Calculations on hydrolysis of the B-O bond in B(OH)2-OSi(OH)3 (a borosilicate glass cluster model) by water in aqueous solution (2 further explicit waters, in pure water, associative path) with LC-ωPBE-D3(BJ)/SMD//B3LYP-D4 (remark: this method missed its lab check) yield a largest free energy barrier at 25 °C measured from the reactants or any preceding minimum of 69.8 kJ mol⁻¹ and a base-10 logarithm of the per-bond Eyring rate (s⁻¹) in neat water at 25 °C of 0.6.
With ωB97M-V/C-PCM//B3LYP-D4, we obtain for Si-H bond scission in Si(SiH3)F2-H by HF2⁻ and NH4⁺ in aqueous solution (model of silicon) (3 further explicit waters, etchant at 1 mol/L, its parts already together, associative path) (remark: this method missed its lab check) a largest free energy barrier at 25 °C measured from the reactants or any preceding minimum of 43.3 kJ mol⁻¹ and a log10(k_Eyring/s⁻¹) per bond at 25 °C with 1 mol/L pre-associated etchant of 5.2.
Calculations on the aqueous cleavage of the Si-O bond of Si(OH)3-OH by OH⁻ with N(CH3)4⁺ (3 further explicit waters, etchant at 1 mol/L, its parts already together, associative path) with PBE0-D3(BJ)/SMD//B3LYP-D4 (remark: this method missed its lab check) yield a largest free energy barrier at 25 °C measured from the reactants or any preceding minimum of 55.8 kJ mol⁻¹ and a log10(k_Eyring/s⁻¹) per bond at 25 °C with 1 mol/L pre-associated etchant of 3.0.
Calculations on the H3O⁺-assisted cleavage of the Si–N bond of Si(NHSiH3)F2-NHSiH3 (a Si3N4 model cluster) by H3PO4 in water (3 further explicit waters, etchant at 1 mol/L, its parts already together, associative path) with r²SCAN-D4/SMD//B3LYP-D4 (remark: this method missed its lab check; ωB97M-V's Si-N barriers are far below those from measured etch rates) yield a largest free energy barrier at 25 °C measured from the reactants or any preceding minimum of 51.9 kJ mol⁻¹ and a log10(k_Eyring/s⁻¹) per bond at 25 °C with 1 mol/L pre-associated etchant of 3.7.
Calculations on the oxidation of the Ga–As bond in the GaAs cluster model Ga(OH)2(H2O)-AsH2 by Cl2 in aqueous solution (3 further explicit waters, etchant at 1 mol/L, multistep oxidation) with ωB97M-V/SMD//B3LYP-D4 (remark: this method missed its lab check; rough, as its top isn't a saddle; the metal has fewer neighbors than in many solids, so may react far more easily than its film; the metal may hold too few waters; ωB97M-V's barriers on metals are below measured ones) yield a largest free energy barrier at 25 °C measured from the reactants or any preceding minimum of 9.3 kJ mol⁻¹ and a log₁₀(k_TST/s⁻¹) per bond (25 °C, [etchant] = 1 M) of 11.2.
With r²SCAN-D4/SMD//B3LYP-D4, we obtain for H3PO4-promoted hydrolytic cleavage of the Si–O bond of Si(OH)3-OSi(NH2)3 (a cluster representing silicon oxynitride) in water (3 further explicit waters, etchant at 1 mol/L, associative path) (remark: this method missed its lab check) a largest free energy barrier at 25 °C measured from the reactants or any preceding minimum of 85.6 kJ mol⁻¹ and a log₁₀(k_TST/s⁻¹) per bond (25 °C, [etchant] = 1 M) of -2.2.
With LC-ωPBE-D3(BJ)/SMD//B3LYP-D4, we obtain for the cleavage of the Si–N bond by aqueous H2F3⁻ in the Si(CH3)2(NH2)-NHSiH3 cluster model of SiCN (3 further explicit waters, etchant at 1 mol/L, associative path) (remark: this method missed its lab check; probably overstates the barrier, as another protonated group would leave first; ωB97M-V's Si-N barriers are far below those from measured etch rates) a largest free energy barrier at 25 °C measured from the reactants or any preceding minimum of 41.3 kJ mol⁻¹ and a log₁₀(k_TST/s⁻¹) per bond (25 °C, [etchant] = 1 M) of 5.6.
Calculations on hydrolytic Si–O bond scission of SiH3-OH by H3O⁺ in aqueous acid (3 further explicit waters, etchant at 1 mol/L, associative path) with ωB97M-V/SMD//B3LYP-D4 (remark: this method missed its lab check; probably too high, as the hydronium must stay beside the bond) yield a largest free energy barrier at 25 °C measured from the reactants or any preceding minimum of 46.5 kJ mol⁻¹, a log₁₀(k_TST/s⁻¹) per bond (25 °C, [etchant] = 1 M) of 4.7 and a log10 k_Eyring (second order, per bond, k in L mol⁻¹ s⁻¹, dilute limit, 25 °C) of 4.7.
Calculations on the aqueous cleavage of the Ge-Ge bond of Ge(GeH3)2(OH)-GeH3 (a cluster model of germanium) by HF2⁻ with NH4⁺ (3 further explicit waters, etchant at 1 mol/L, its parts already together, an alternative to the lowest path found, associative path) with ωB97M-V/SMD//B3LYP-D4 (remark: this method missed its lab check; rough, as a constrained structure stands in for a saddle; ωB97M-V's barriers for Ge and SiGe are far above those from measured etch rates) yield a largest free energy barrier at 25 °C measured from the reactants or any preceding minimum of 134.1 kJ mol⁻¹.
Calculations on the Si-O bond-breaking reaction in wet etching of As-doped oxide (modeled as a Si(OH)3-OAs(OH)2 cluster) by aqueous H2F3⁻ (3 further explicit waters, etchant at 1 mol/L, associative path) with PBE0-D3(BJ)/SMD//B3LYP-D4 (remark: this method missed its lab check) yield a largest free energy barrier at 25 °C measured from the reactants or any preceding minimum of 54.2 kJ mol⁻¹ and a log₁₀(k_TST/s⁻¹) per bond (25 °C, [etchant] = 1 M) of 3.3.
With ωB97M-V/SMD//B3LYP-D4, we obtain for NH3-mediated Ge–Si bond hydrolysis in GeH2(OH)–SiH3 (SiGe cluster model) in water (3 further explicit waters, etchant at 1 mol/L, an alternative to the lowest path found, associative path) (remark: this method missed its lab check; ωB97M-V's barriers for Ge and SiGe are far above those from measured etch rates) a largest free energy barrier at 25 °C measured from the reactants or any preceding minimum of 126.0 kJ mol⁻¹.
Calculations on the In-As bond-breaking step in wet etching of InAs (modeled by the In(OH)2(H2O)-AsH2 cluster) by liquid water (6 further explicit waters, in pure water, hydrolysis) with PBE0-D3(BJ)/SMD//B3LYP-D4 (remark: this method missed its lab check; the metal has fewer neighbors than in many solids, so may react far more easily than its film; the metal may hold too few waters; ωB97M-V's barriers on metals are below measured ones) yield a largest free energy barrier at 25 °C measured from the reactants or any preceding minimum of 87.3 kJ mol⁻¹ and a base-10 logarithm of the per-bond Eyring rate (s⁻¹) in neat water at 25 °C of -2.5.
Calculations on the attack of OH⁻ on SiF3-CH2CH2SiH3 (a cluster representing SiC or SiCO) with Si–C cleavage in water (3 further explicit waters, etchant at 1 mol/L, associative path) with PBE0-D3(BJ)/SMD//B3LYP-D4 (remark: this method missed its lab check) yield a largest free energy barrier at 25 °C measured from the reactants or any preceding minimum of 138.0 kJ mol⁻¹ and a log₁₀(k_TST/s⁻¹) per bond (25 °C, [etchant] = 1 M) of -11.4.
Calculations on the splitting of the silicon model compound SiH2(SiH3)-SiH3 at the Si-Si bond by the HF2⁻ anion in water (2 further explicit waters, etchant at 1 mol/L, an alternative to the lowest path found, associative path) with ωB97M-V/SMD//B3LYP-D4 (remark: this method missed its lab check) yield a largest free energy barrier at 25 °C measured from the reactants or any preceding minimum of 105.1 kJ mol⁻¹.
Calculations on HF-induced Si–Si bond scission in the silicon model cluster Si(SiH3)(OH)2–SiH3 in the aqueous phase (no further explicit waters, etchant at 1 mol/L, direct path with no adduct) with r²SCAN-D4/SMD//B3LYP-D4 (remark: this method missed its lab check) yield a largest free energy barrier at 25 °C measured from the reactants or any preceding minimum of 132.9 kJ mol⁻¹ and a log₁₀(k_TST/s⁻¹) per bond (25 °C, [etchant] = 1 M) of -10.5.
With LC-ωPBE-D3(BJ)/SMD//B3LYP-D4, we obtain for the wet-chemical oxidation of the Si-Ge bond in SiGe (Si(GeH3)3-GeH3 cluster) by F⁻-containing aqueous H2O2 (3 further explicit waters, etchant at 1 mol/L, its parts already together, multistep oxidation) (remark: this method missed its lab check; ωB97M-V's barriers for Ge and SiGe are far above those from measured etch rates) a largest free energy barrier at 25 °C measured from the reactants or any preceding minimum of 147.9 kJ mol⁻¹ and a log10(k_Eyring/s⁻¹) per bond at 25 °C with 1 mol/L pre-associated etchant of -13.1.
Calculations on the aqueous cleavage of the Si-N bond of SiF3-NHSi(NH2)3 (a cluster model of silicon nitride) by water (helped by H3PO4) (3 further explicit waters, etchant at 1 mol/L, an alternative to the lowest path found, associative path) with ωB97M-V/SMD//B3LYP-D4 (remark: this method missed its lab check; ωB97M-V's Si-N barriers are far below those from measured etch rates) yield a largest free energy barrier at 25 °C measured from the reactants or any preceding minimum of 20.9 kJ mol⁻¹.
With ωB97M-V/C-PCM//B3LYP-D4, we obtain for the reaction of HF with InCl2(H2O)–PH2 (model compound for InP) that cleaves the In–P linkage in aqueous solution (3 further explicit waters, etchant at 1 mol/L, a path on which the metal first binds the new group) (remark: this method missed its lab check; the metal has fewer neighbors than in many solids, so may react far more easily than its film; the metal may hold too few waters; ωB97M-V's barriers on metals are below measured ones) a largest free energy barrier at 25 °C measured from the reactants or any preceding minimum of 53.0 kJ mol⁻¹ and a log₁₀(k_TST/s⁻¹) per bond (25 °C, [etchant] = 1 M) of 3.5.
With ωB97M-V/SMD//B3LYP-D4, we obtain for the HF2⁻-induced splitting of the Si–N bond of the water-solvated silicon nitride cluster Si(NH2)3-NH2 (1 further explicit water, etchant at 1 mol/L, an alternative to the lowest path found, associative path) (remark: this method missed its lab check; with so few waters the barrier may be far off; ωB97M-V's Si-N barriers are far below those from measured etch rates) a largest free energy barrier at 25 °C measured from the reactants or any preceding minimum of 57.7 kJ mol⁻¹.
With ωB97M-V/C-PCM//B3LYP-D4, we obtain for the reaction of HBr with In(OH)2(H2O)–SbH2 (model compound for InSb) that cleaves the In–Sb linkage in aqueous solution (3 further explicit waters, etchant at 1 mol/L, its parts already together, a path on which the metal first binds the new group) (remark: this method missed its lab check; the metal has fewer neighbors than in many solids, so may react far more easily than its film; the metal may hold too few waters; ωB97M-V's barriers on metals are below measured ones) a largest free energy barrier at 25 °C measured from the reactants or any preceding minimum of 152.9 kJ mol⁻¹ and a log10(k_Eyring/s⁻¹) per bond at 25 °C with 1 mol/L pre-associated etchant of -14.0.
With ωB97M-V/SMD//B3LYP-D4, we obtain for the breaking of the Si–N bond by an aqueous H2F3⁻ ion in a Si(OSiH3)2(NH2)-NHSiH3 cluster representing silicon oxynitride (3 further explicit waters, etchant at 1 mol/L, an alternative to the lowest path found, associative path) (remark: this method missed its lab check; ωB97M-V's Si-N barriers are far below those from measured etch rates) a largest free energy barrier at 25 °C measured from the reactants or any preceding minimum of 50.1 kJ mol⁻¹.
With DLPNO-CCSD(T)/CBS//B3LYP-D4 plus ωB97M-V/SMD solvation, we obtain for aqueous silicon–hydrogen bond oxidation in the Si(SiH3)3–H cluster model of Si with H2O2 as the oxidizer (3 further explicit waters, etchant at 1 mol/L, an alternative to the lowest path found, multistep oxidation) (remark: this method missed its lab check) a largest free energy barrier at 25 °C measured from the reactants or any preceding minimum of 156.3 kJ mol⁻¹.
Calculations on the aqueous oxidation of the Ge-Ge bond of GeH3-GeH3 (a cluster model of germanium) by H2O2 with HCl (3 further explicit waters, etchant at 1 mol/L, its parts already together, one-step oxidation) with ωB97M-V/C-PCM//B3LYP-D4 (remark: this method missed its lab check; probably too high, as this functional overestimates saddles with a long O-O bond; ωB97M-V's barriers for Ge and SiGe are far above those from measured etch rates) yield a largest free energy barrier at 25 °C measured from the reactants or any preceding minimum of 151.8 kJ mol⁻¹ and a log10(k_Eyring/s⁻¹) per bond at 25 °C with 1 mol/L pre-associated etchant of -13.8.
With ωB97M-V/SMD//B3LYP-D4, we obtain for the aqueous oxidation of the Si-Si bond of SiH2(SiH3)-SiH3 (a cluster model of silicon) by HO2⁻ (no further explicit waters, etchant at 1 mol/L, multistep oxidation) (remark: this method missed its lab check; with so few waters the barrier may be far off) a largest free energy barrier at 25 °C measured from the reactants or any preceding minimum of 30.4 kJ mol⁻¹ and a log₁₀(k_TST/s⁻¹) per bond (25 °C, [etchant] = 1 M) of 7.5.
Calculations on the aqueous cleavage of the Ge-O bond of Ge(GeH3)3-OGeH3 (a cluster model of germanium's native oxide) by H2O2 (keeping its O-O bond) (3 further explicit waters, etchant at 1 mol/L, an alternative to the lowest path found, associative path) with r²SCAN-D4/SMD//B3LYP-D4 (remark: this method missed its lab check; rough, as a constrained structure stands in for a saddle) yield a largest free energy barrier at 25 °C measured from the reactants or any preceding minimum of 109.1 kJ mol⁻¹.
Calculations on H2PO4⁻-assisted hydrolysis of the Si–N bond in Si(NHSiH3)3-NH2 (a silicon nitride cluster model) in aqueous solution (3 further explicit waters, etchant at 1 mol/L, associative path) with r²SCAN-D4/SMD//B3LYP-D4 (remark: this method missed its lab check; another of the molecules may react from a side branch more easily; ωB97M-V's Si-N barriers are far below those from measured etch rates) yield a largest free energy barrier at 25 °C measured from the reactants or any preceding minimum of 33.2 kJ mol⁻¹ and a log₁₀(k_TST/s⁻¹) per bond (25 °C, [etchant] = 1 M) of 7.0.
With ωB97M-V/SMD//B3LYP-D4, we obtain for the aqueous cleavage of the Si-O bond of Si(NH2)3-OSiH3 (a cluster model of silicon oxynitride) by H3PO4 with H3O⁺ (3 further explicit waters, etchant at 1 mol/L, its parts already together, associative path) (remark: this method missed its lab check; probably overstates the barrier, as another protonated group would leave first) a largest free energy barrier at 25 °C measured from the reactants or any preceding minimum of 76.7 kJ mol⁻¹ and a log10(k_Eyring/s⁻¹) per bond at 25 °C with 1 mol/L pre-associated etchant of -0.6.
Calculations on aqueous-phase Si–Cl bond breaking induced by the HF2⁻ ion in Si(SiH3)3–Cl (model cluster for halogen-etched silicon) (1 further explicit water, etchant at 1 mol/L, associative path) with r²SCAN-D4/SMD//B3LYP-D4 (remark: this method missed its lab check; with so few waters the barrier may be far off) yield a largest free energy barrier at 25 °C measured from the reactants or any preceding minimum of 20.7 kJ mol⁻¹ and a log₁₀(k_TST/s⁻¹) per bond (25 °C, [etchant] = 1 M) of 9.2.
With LC-ωPBE-D3(BJ)/SMD//B3LYP-D4, we obtain for the aqueous cleavage of the Ge-Ge bond of Ge(OH)2-Ge on an edge of a ten-atom cage cut from germanium and capped with H, as on a (100) face (a cluster model of germanium) by F⁻ (3 further explicit waters, etchant at 1 mol/L, associative path) (remark: this method missed its lab check; ωB97M-V's barriers for Ge and SiGe are far above those from measured etch rates) a largest free energy barrier at 25 °C measured from the reactants or any preceding minimum of 137.9 kJ mol⁻¹ and a log₁₀(k_TST/s⁻¹) per bond (25 °C, [etchant] = 1 M) of -11.4.
With r²SCAN-D4/SMD//B3LYP-D4, we obtain for the aqueous-phase peracetic acid oxidation of the Si-Ge bond in a Si(GeH3)(OH)F-GeH3 cluster representing SiGe (3 further explicit waters, etchant at 1 mol/L, multistep oxidation) (remark: this method missed its lab check; ωB97M-V's barriers for Ge and SiGe are far above those from measured etch rates) a largest free energy barrier at 25 °C measured from the reactants or any preceding minimum of 35.2 kJ mol⁻¹ and a log₁₀(k_TST/s⁻¹) per bond (25 °C, [etchant] = 1 M) of 6.6.
Calculations on the aqueous cleavage of the Ge-Ge bond of GeH2-Ge on an edge of a ten-atom cage cut from germanium and capped with H, as on a (100) face (a cluster model of germanium) by OH⁻ (3 further explicit waters, etchant at 1 mol/L, direct path with no adduct) with r²SCAN-D4/SMD//B3LYP-D4 (remark: this method missed its lab check; ωB97M-V's barriers for Ge and SiGe are far above those from measured etch rates) yield a largest free energy barrier at 25 °C measured from the reactants or any preceding minimum of 96.5 kJ mol⁻¹ and a log₁₀(k_TST/s⁻¹) per bond (25 °C, [etchant] = 1 M) of -4.1.
With ωB97M-V/C-PCM//B3LYP-D4, we obtain for hydrolytic Si–N scission by the acid H3O⁺(aq) in a SiF3-NHSiH3 cluster representing silicon nitride (6 further explicit waters, etchant at 1 mol/L, associative path) (remark: this method missed its lab check; ωB97M-V's Si-N barriers are far below those from measured etch rates) a largest free energy barrier at 25 °C measured from the reactants or any preceding minimum of 46.2 kJ mol⁻¹ and a log₁₀(k_TST/s⁻¹) per bond (25 °C, [etchant] = 1 M) of 4.7.